First-principles data

r2SCAN meta-GGA predicts that Nb2WMo4 (100) in Fmm2 (4.7 Å film) has a surface formation energy of 3.26 J/m2.
GGA-PBEsol predicts that ZrTi2VN4 (11-20) in R-3m (6.0 Å film) has a density of states within about 0.2 eV of the Fermi energy of 0.563 states/eV per atom.